DFT results

Crystal & Symmetry & Case & Method & Remark & Specific surface energy [J m-2] \\
\hline
Hf3 N4 Zr1 & C2/m, No. 12 & (010) facet, film thickness 6.4 Å & LDA & doubtful: it includes the strain energy of another functional's geometry & 3.42 \\